RaRuF6 (space group R-3m, rhombohedral) by r2SCAN -> electron occupation of the 4d subshell per ruthenium atom 5.6, band center ε_4d − E_VBM of occupied Ru states -4.15 eV, electron occupation of the 2p subshell per fluorine atom 5.6, band center ε_2p − E_VBM of occupied F states -4.81 eV
CaLaPuO6 (space group P-31c, trigonal) by r2SCAN+U -> electron occupation of the 5d subshell per lanthanum atom 1.0, band center ε_5d − E_VBM of occupied La states -2.41 eV, electron occupation of the 4f subshell per lanthanum atom 0.2, band center ε_4f − E_VBM of occupied La states -1.45 eV, electron occupation of the 6d subshell per plutonium atom 1.6, band center ε_6d − E_VBM of occupied Pu states -3.12 eV